According to B3LYP-D4/C-PCM with no outer waters, [Zn(C<sub>6</sub>H<sub>4</sub>O<sub>2</sub>)<sub>2</sub>]2- in aqueous media (distorted tetrahedral, singlet, ligand bound by 4 phenolic O; ligand, in any protonation state: catecholate) has a bond length from Zn to the ligand's phenolic O of 1.988 Å.